DFT results

Q: What does PBEsol Born charges give for the cell's unreacted Si-H bonds (8, held in place) around the step SiH2Cl2(g) → SiH2Cl* + Cl* (at two bonded surface atoms (bare Si and bare Si)) on otherwise H-covered Si(110) (1.3 nm² cell) (remark: not checked against measurements; the product may have lower forms; rough, from few k-points)?
A: The summed IR stretch intensity (after the step, E ⊥ surface) is 37 km/mol.

Q: What does PBEsol Born charges give for the cell's unreacted O-H bonds (5, held in place) around the step O-H* + Hf(MeCp)2Me(OMe) → O-Hf(MeCp)2(OMe)* + CH4 on (101) surface of α-cristobalite SiO2 with 4.9 Q³ silanols/nm² (1.6 nm² per periodic cell) (remark: not checked against measurements; the product may have lower forms; rough, from few k-points)?
A: The summed IR stretch intensity (after the step, E ⊥ surface) is 26 km/mol.